When Ru(dmbd)(CO)3 adsorbed on Ru(10-11) (dmbd: 2,3-dimethylbutadiene) is calculated with r²SCAN+rVV10//rev-vdW-DF2 (remark: the same calculation in rev-vdW-DF2 missed its lab check; some starts fell apart, so it may be short-lived), the adsorption energy (negative if bound) is -5.17 eV and the formation energy (against Ru(s), CH4(g), H2O(g) and H2(g)) is 7.48 eV.
When MoBr4 adsorbed on the Mo(110) surface precovered with 5.3 × 10^14 I atoms/cm² (slab cell with a surface area of 1.12 nm²) is calculated with rev-vdW-DF2 (remark: this method missed its lab check on clean surfaces; the layer rearranges into a higher form than its reference, and a lower one may exist), the adsorption energy (negative if bound) is -3.20 eV.
We ran HSE06-D3//r²SCAN+rVV10 on SiMe4 adsorbed on Si(111), with one H on each top Si atom (coverage 0.87 per nm², intact) (remark: not checked against measurements) and found that its adsorption energy (negative if bound) is -0.38 eV.
We ran HSE06-D3//r²SCAN+rVV10 on atomic O adsorbed on Ge(100)-(2×1), with one OH and one H on each dimer, and every OH on the same side of the row (coverage 0.78 per nm²) (remark: not checked against measurements; a bond of the surface opens) and found that its adsorption energy (negative if bound) is -5.33 eV and its adsorption energy (against half a free O2 molecule) is -2.61 eV.
When CH3 adsorbed on Al-terminated θ-CuAl2(001) precovered with 15.7 Al per nm² (slab cell with a surface area of 1.46 nm²) is calculated with rev-vdW-DF2 (remark: this method missed its lab check on clean surfaces), the adsorption energy (negative if bound) is -2.37 eV and the change in adsorption energy from the clean surface (positive if weaker) is -0.10 eV.
When O3 adsorption complex on hydroxylated rutile SnO2(110) (4.7 terminal OH/nm², 4.7 bridging OH/nm²) (undissociated, 0.78 molecules/nm²) is calculated with ωB97M-V//r²SCAN+rVV10 (remark: not checked against measurements; depends on the slab's thickness), the adsorption energy (negative if bound) is -0.24 eV.
We ran RPBE//rev-vdW-DF2 on WI3/t-WSi2(112) (Si-terminated) (remark: the same calculation in rev-vdW-DF2 missed its lab check) and found that its adsorption energy (negative if bound) is -4.44 eV and its formation energy (against W(s), HI(g) and H2(g)) is -3.05 eV.
We ran rev-vdW-DF2//r²SCAN+rVV10 on SiMe4 adsorbed on α-cristobalite SiO2(101) with 4.9 Si-CH3 per nm² (undissociated, 0.61 molecules/nm²) (remark: not checked against measurements) and found that its adsorption energy (negative if bound) is -0.28 eV.
When BH2Cl_ads on tungsten (110) is calculated with optB88-vdW//rev-vdW-DF2 (remark: the same calculation in rev-vdW-DF2 missed its lab check), the adsorption energy (negative if bound) is -2.70 eV and the formation energy (against BH3(g), HCl(g) and H2(g)) is -3.66 eV.
When H2O2 adsorbed on Rh(111) is calculated with r²SCAN+rVV10//rev-vdW-DF2 (remark: the same calculation in rev-vdW-DF2 missed its lab check; some starts fell apart, so it may be short-lived; the slab's lower magnetic state isn't used), the adsorption energy (negative if bound) is -0.79 eV and the formation energy (against H2O(g) and H2(g)) is 2.84 eV.
We ran optB88-vdW//rev-vdW-DF2 on atomic Cl adsorbed on Hf/N-terminated HfN(100) (remark: the same calculation in rev-vdW-DF2 missed its lab check; the program warned about an electronic state) and found that its adsorption energy (negative if bound) is -4.83 eV and its formation energy (against HCl(g) and H2(g)) is -2.63 eV.
When SiH3Me adsorbed on bare Cu(111) (coverage 1.14 per nm², intact) is calculated with r²SCAN+rVV10 (remark: this method missed its lab check), the adsorption energy (negative if bound) is -0.68 eV.